Simulation summary

DFT-HSE06 predicts that Hg3Se2Te2Zn (Pm) has a calculated ε(lowest unoccupied) − ε(highest occupied) of 0.016 eV.

r2SCAN+D3(BJ) gives a neutral Sn vacancy (site 4 of 4) in ZrSn4S2Se8 (P3m1) (45-atom cell) (remark: doubtful: the cell's symmetry or starting geometry may have kept it from a lower structure) a calculated ε(lowest unoccupied) − ε(highest occupied) of 0.000 eV.

DFT (LDA) predicts that Al6As3In2Sb5 (R3m) has a calculated ε(lowest unoccupied) − ε(highest occupied) of 0.000 eV.

DFT-HSE06 predicts that Ta-site W (W_Ta) in As2Nb5P4Ta (P1) (substituted fraction x = 1/4) (remark: doubtful: the cell isn't fully relaxed) has a calculated ε(lowest unoccupied) − ε(highest occupied) of 0.000 eV.